Simulation summary

According to r2SCAN meta-GGA, the recoil ejection of Cl from the surface of (111)-oriented Si slab with one Si-H bond per top atom, to which 0.9 HCl per nm² is then added (Cl coordinated to 1 Si of the surface, topmost atom 0.15 Å higher, Cl kicked straight out along the normal, lateral cell area 1.15 nm², 0 K) has a Cl–Si distance (bond to the surface, before recoil) of 2.09 Å and a Bader charge on the kicked Cl atom before the kick of -0.76 e.